Calculated properties

Calculations on NaBiMoO4(SO4) in I-4 with r²SCAN shifted to the HSE06 gap yield an energy at which direct absorption first reaches 1 per micrometre of 4.78 eV, a calculated absorption onset energy minus bandgap of 0.24 eV, an energy at which direct absorption first reaches 10 per micrometre of 4.94 eV, a 589 nm absorption coefficient due to k-conserving transitions of 0.00 per μm and an ideal solar conversion efficiency of a 0.5 micron thick PV cell without phonon-assisted absorption of 0.0 %.

Calculations on Ce2NCl3 in Ibam with r²SCAN+U shifted to the HSE06 gap yield an energy at which direct absorption first reaches 1 per micrometre of 3.84 eV, a calculated absorption onset energy minus bandgap of 0.00 eV, an energy at which direct absorption first reaches 10 per micrometre of 5.57 eV, a 589 nm absorption coefficient due to k-conserving transitions of 0.00 per μm and an ideal solar conversion efficiency of a 0.5 micron thick PV cell without phonon-assisted absorption of 0.1 %.

With r²SCAN+rVV10 shifted to the HSE06 gap, we obtain for orthorhombic ZrBa2S4 in Pnma an energy at which direct absorption first reaches 1 per micrometre of 3.65 eV, a calculated absorption onset energy minus bandgap of 0.42 eV, an energy at which direct absorption first reaches 10 per micrometre of 3.90 eV, a 589 nm absorption coefficient due to k-conserving transitions of 0.00 per μm and an ideal solar conversion efficiency of a 0.5 micron thick PV cell without phonon-assisted absorption of 0.7 %.

Calculations on K2CaThS4 in P2/m with r²SCAN+rVV10 shifted to the HSE06 gap yield an energy at which direct absorption first reaches 1 per micrometre of 3.77 eV, a calculated absorption onset energy minus bandgap of 0.53 eV, an energy at which direct absorption first reaches 10 per micrometre of 4.17 eV, a 589 nm absorption coefficient due to k-conserving transitions of 0.00 per μm and an ideal solar conversion efficiency of a 0.5 micron thick PV cell without phonon-assisted absorption of 0.8 %.